Computed values

Compound & System & Method & Remark & Result \\
\hline
In on P's site near the interface of pseudomorphic In0.5Ga0.5As on InP(001) & 2.1 Å into the InP from interface 1, at a site bonded to 4 In & HSE06 & one site in one model; this method missed its lab check & transition level above valence band of InP (0/-1) 0.95 eV; transition level below conduction band of InP (0/-1) 0.37 eV \\
V_P near the interface of HfO$_{2}$ with the In-terminated (001) face of InP & 4.9 Å into the InP from interface 2, the lower cation-terminated (001) face of InP against HfO2, at a site bonded to 4 In & HSE06 & one site in one model; this method missed its lab check & transition level above valence band of InP (+1/-1) 0.89 eV; transition level below conduction band of InP (+1/-1) 0.43 eV; transition level above valence band of amorphous HfO2 (+1/-1) 2.41 eV; transition level below conduction band of amorphous HfO2 (+1/-1) 3.14 eV \\
In dangling bond (backed by two P and one O) with Si in place of the In near the interface of Al2O3 on In-terminated InP(001) & in the InP layer, 0.3 Å from its lower cation-terminated (001) boundary with Al$_{2}$O$_{3}$ (interface 2) & r²SCAN & one site in one model; one charge is only metastable; the defect moves or rebonds away from this site; a nearby site is lower; a lower state of another sort isn't counted; the same calculation in HSE06 missed its lab check & transition level above valence band of InP (+1/0) 2.57 eV \\